{"formula": "IrCu (11-20) surface", "sg": "No. 187", "case": "4.0 Å film", "xc": "MACE-MPA-0 (machine-learned potential)", "surface energy σ [J/m2]": 2.13}
{"formula": "InAl2N3", "sg": "No. 8", "xc": "PBE", "atomic volume [Å3/atom]": 12.3}
{"formula": "Cu2AlSn", "sg": "No. 187", "case": "neutral aluminum vacancy defect (Vac_Al), 32-atom cell, from the pure elements", "xc": "PET-OMAD-S (machine-learned potential)", "defect formation energy [eV]": 1.72}
{"formula": "ordered Hf0.5Zr0.5C", "sg": "No. 123", "xc": "r2SCAN", "density of states N(E) averaged over approximately EF ± 0.4 eV [states/eV per atom]": 0.129, "shear modulus (VRH average) [GPa]": 183.1, "Young's modulus (Voigt–Reuss–Hill average) [GPa]": 437.3, "E_mix (ref. HfC and ZrC, both Fm-3m) [meV/atom]": 4.487}
{"formula": "cubic dimagnesium silicide (110) surface", "case": "11.2 Å film", "xc": "PBE", "ionization potential [eV]": 3.96}
{"formula": "Nb3Co5Ni3", "sg": "Cm", "xc": "LDA", "calculated band-gap energy [eV]": 0.00}
{"formula": "ScCu2N2I (11-20) surface", "sg": "No. 187", "case": "9.7 Å film", "xc": "PBEsol", "density of states N(E) averaged over approximately EF ± 0.2 eV [states/eV per atom]": 0.566}
{"formula": "Nb2Se3", "sg": "P21/m", "case": "(010) surface, 6.9 Å film", "xc": "PBE", "vacuum work function [eV]": 4.84}
{"formula": "Ga2NAs", "case": "(11-20) film, about 7 Å thick (on the ordered crystal's own axes)", "xc": "PBEsol", "lattice parameter along the a axis [Å]": 6.027, "lattice parameter b [Å]": 6.184, "mean nearest-neighbor separation [Å]": 2.031, "out-of-plane distance between the outermost atoms [Å]": 6.645}
{"formula": "Cd4SeS3", "sg": "P-43m", "xc": "MACE-MPA-0 (machine-learned potential)", "atomic volume [Å3/atom]": 27.2}
{"formula": "marcasite-type iron diphosphide (010) surface", "sg": "No. 58", "case": "16.9 Å film", "xc": "PW91", "remark": "doubtful", "E_vac − E_CBM [eV]": 5.21}
{"formula": "ordered Ga0.75Al0.25As", "sg": "No. 115", "case": "silicon replacing gallium (Si_Ga) (site 1 of 2), under +1% of biaxial strain in the (001) plane, 1 in 12", "xc": "PBEsol", "lattice parameter along the a axis [Å]": 4.066, "average nearest-neighbor distance at the 4-coordinate dopant site [Å]": 2.405, "volumetric strain based on volume per atom [%]": -0.318}
{"formula": "Y2Sc3N5", "sg": "No. 12", "case": "neutral nitrogen vacancy defect (Vac_N) (site 3 of 3), 30-atom cell", "xc": "PBEsol", "remark": "doubtful", "net spin magnetisation per cell [μ_B]": 0.457, "highest spin moment of any atom [μ_B]": 0.012}
{"formula": "MgAl4", "sg": "P-1", "xc": "EAM (force field)", "remark": "doubtful", "lowest zone-center optical phonon frequency (negative if imaginary) [1/cm]": 119.4}
{"formula": "NiAuSn2", "sg": "No. 164", "xc": "PBE", "formation enthalpy [eV/atom]": -0.23}
{"formula": "Fe2Co4InAl", "sg": "No. 166", "xc": "r2SCAN", "remark": "doubtful: it includes the strain energy of another functional's geometry", "formation enthalpy [eV/atom]": -0.18}
{"formula": "W3MoS8", "sg": "Imm2", "xc": "LDA", "directionally averaged hole effective mass (harmonic mean) [m_e]": 0.664}
{"formula": "Bi2AlGaO6", "sg": "R3", "xc": "MACE-MPA-0 (machine-learned potential)", "formation enthalpy [eV/atom]": -1.94}
{"formula": "InAl2P3 (100) surface", "sg": "No. 36", "case": "12.0 Å film", "xc": "HSE06@PBE", "E_vac − E_CBM [eV]": 3.67}
{"formula": "Pt2AuAg", "sg": "No. 12", "xc": "PET-OMAD-S (machine-learned potential)", "atomic volume [Å3/atom]": 15.8}
{"formula": "elpasolite (dipotassium sodium aluminum hexafluoride)", "case": "neutral fluorine vacancy defect (Vac_F), 40-atom cell", "xc": "r2SCAN", "net spin magnetisation per cell [μ_B]": 1, "highest spin moment of any atom [μ_B]": 0.090}
{"formula": "VSnS4", "sg": "No. 10", "case": "sheet, 2 layers", "xc": "vdW-DF-cx", "density of states N(E) averaged over approximately EF ± 0.2 eV [states/eV per atom]": 0.384, "spin polarization near EF [%]": 56.98, "highest spin moment of any atom [μ_B]": 0.748}
{"formula": "ordered Mg0.6Zn0.4O (100) surface", "sg": "No. 12", "case": "17.3 Å film", "xc": "PBEsol", "mean nearest-neighbor separation [Å]": 2.035, "z_max − z_min of the slab's atomic positions [Å]": 16.17, "minimum interatomic distance [Å]": 1.895}
{"formula": "ordered In0.2Ga0.8Sb", "sg": "No. 8", "case": "neutral antimony vacancy defect (Vac_Sb) (site 2 of 5), 30-atom cell", "xc": "PBE", "average outward relaxation of the first-neighbor shell around the defect [Å]": -0.157, "largest displacement of a host atom [Å]": 0.625}